Simulation summary

Compound, Space group, System, Functional, Result
Mo2WTa2C5, #156, +1% equibiaxial strain in (0001), DFT-PBEsol, lattice parameter along the a axis 2.971 Å; c 14.13 Å; ρ_calc 12.27 g cm⁻³; average nearest-neighbor distance 2.202 Å; minimum first-shell coordination distance d_min of C 2.175 Å; d_max from C to its first coordination shell 2.282 Å
Sn2NiCu3Ag2, #160, -, DFT-PBE, average volume per atom 16 Å3/atom